Crystal, Functional, Lattice constant a [Å], Density [g/cm³], Mean distance to the nearest neighbour [Å], Shortest distance between two atoms [Å], measured
full-Heusler MnCo2Si, DFT (LDA), 5.505, 7.996, 2.384, 2.384, a = 5.654 Å